First-principles data

PBE+U run on Cs2VF6 (space group Cmcm, #63) finished: ΔHf = -3.19 eV per atom
HSE06@PBE run on Al2SeS, sheet (remark: doubtful) finished: electron affinity (EA) = 3.72 eV
PBEsol run on LiCoSc2 (space group Fm-3m, #225), in the unit cell of LiRhSc2 finished: calculated band gap = 0.00 eV
MACE-MPA-0 (machine-learned potential) run on Cu (space group Cmcm, #63) finished: energy per atom referenced to the I4/mmm structure = 107.0 meV atom⁻¹
PBEsol run on In6AlN5As2 (space group R3m) finished: cell volume per atom = 17.7 Å³/atom
PBE run on Bi2Se3, freestanding sheet, +2% in-plane biaxial strain finished: lowest optical phonon frequency at Γ (imaginary shown as negative) = 36.17 1/cm
PBE run on NbMnFe4 (space group P6_3mc, #186) finished: calculated band gap = 0.00 eV
PBE run on Pb2ZrSnO6 (space group P4mm, #99) finished: calculated band gap = 2.22 eV